Simulation summary

r2SCAN predicts that the (10-10) surface of Ga6SbAs5 (P31m, trigonal) (18.2 Å thick film) has an electron affinity of 3.91 eV.
r2SCAN gives the (001) surface of SnGe2 (I41/amd, tetragonal) (H-terminated 18.0 Å slab) an electron affinity of 4.27 eV.